Calculated properties

* bare Cu(111), reaction [C4H7O2]* + Ru(tmm)(CO)3 → [C4H7O2]Ru(tmm)(CO)2* + CO (Ru(tmm)(CO)3 = tricarbonyl(trimethylenemethane)ruthenium) at a full inhibitor layer of butanoic acid (bound by nPrCOOH → C4H7O2* + ½ H2; 6.1 per nm²), 1.48 nm² cell: rev-vdW-DF2//r²SCAN+rVV10 (remark: not checked against measurements; from a constrained structure, not a true saddle) apparent activation energy relative to the separated reactants 4.15 eV, Ea from the adsorbed state 4.48 eV